DFT results

monoclinic RhTi2S4 (space group C2/m), (001)-oriented surface, 10.4 Å thick layer | r2SCAN | mean nearest-neighbour distance 2.323 Å | film thickness measured between the outermost atomic centers 9.910 Å | closest atom–atom distance 2.203 Å
orthorhombic AlOCl (space group Pca2_1), nanosheet, number of layers: 1 | r²SCAN+D3(BJ) | electron effective mass m* 0.52 m_0
NbCrPt6 (space group P4/mmm), Mo substituting for Cr, 1 in 4 | PET-OMat-S (machine-learned potential) | substitutional energy 0.58 eV
rhombohedral V2Ti2C3N (space group R-3m) | r2SCAN | mean density of states in a window of roughly ±0.4 eV centred on EF 0.432 states/eV per atom